Calculated properties

| formula | space group | theory | remark | formation energy [eV per atom] |
|---|---|---|---|---|
| Sn4Fe3Mn | R3, no. 146 | r2SCAN meta-GGA | doubtful: it includes the strain energy of another functional's geometry | 0.32 |
| Cu7Au3 | C2/m, no. 12 | r2SCAN meta-GGA | - | -0.04 |
| NiSb2Se6 | C2/m | r2SCAN meta-GGA | doubtful: it includes the strain energy of another functional's geometry | -0.09 |
| PtSnSe3 | C2/m | r2SCAN+rVV10 | - | -0.37 |